Computed values

[HSEsol] Be3 Mg1 Te8 Zn4 [P-4]: net magnetic moment μ = 0.0 μB per atom
[DFT-PBEsol] Zr2Sn [P63/mmc]: net magnetic moment μ = 0.0 μB per atom
[hybrid DFT (HSE06)] Al2 As4 Mg1 Si1 [I-42m]: net magnetic moment μ = 0.0 μB per atom
[DFT (r2SCAN)] orthorhombic TiNiSi [Pnma]: net magnetic moment μ = 0.0 μB per atom
[r²SCAN+D4] Ge2 S1 Se1 [P2_1/m]: net magnetic moment μ = 0.0 μB per atom
[DFT (r2SCAN)] CuCoSe2S2 [P21/c] (remark: the magnetic order is undecided): net magnetic moment μ = 0.1 μB per atom
[r²SCAN+rVV10] MAX-phase Zr2InN: net magnetic moment μ = 0.0 μB per atom
[DFT (r2SCAN)] C1 Li2 O2 Sc1 Y1 [R3m]: net magnetic moment μ = 0.0 μB per atom
[DFT (r2SCAN)] CaGeAs2 [I-42d]: net magnetic moment μ = 0.0 μB per atom
[r²SCAN+rVV10] Sb3 Te5 Y4 [P-42m]: net magnetic moment μ = 0.0 μB per atom
[DFT (r2SCAN)] In9 K1 Ni2 [P6/mmm]: net magnetic moment μ = 0.0 μB per atom
[HSE06+D3] S2 Te1 [P-3m1]: net magnetic moment μ = 0.0 μB per atom
[DFT (r2SCAN)] Ba2 O8 Pb3 [C2/m]: net magnetic moment μ = 0.0 μB per atom
[PBE0] Cs2Rb3KTa2O8 [P1]: net magnetic moment μ = 0.0 μB per atom
[DFT (r2SCAN)] ScGeO [P4/nmm]: net magnetic moment μ = 0.0 μB per atom
[DFT (r2SCAN)] LiAlSi [Cmmm]: net magnetic moment μ = 0.0 μB per atom